DFT results

| crystal | symmetry | case | theory | density of states within about 0.4 eV of the Fermi energy [states/eV per atom] |
|---|---|---|---|---|
| Sn2Si4CGe5 | R3 | Sb substituting for Sn (next to 4 Ge), 12.5% Sb | BEEF-vdW | 0.189 |